1. tetragonal NaInPo2 (space group I-42d, #122): DFT-PBE net magnetic moment μ 0.00 μB per atom
2. orthorhombic CoNi3 (space group Pnma, #62): DFT (r2SCAN) net magnetic moment μ 1.00 μB per atom; vs expt.: Co0.25Ni0.75 (alloy, fcc, Fm-3m): saturation moment per atom = 0.876 μB (298 K)
3. monoclinic Tl3GaF6 (space group C2/c, #15): DFT-PBE net magnetic moment μ 0.00 μB per atom
4. monoclinic SbCl5 (space group C2/c, #15): r²SCAN+D4 net magnetic moment μ 0.00 μB per atom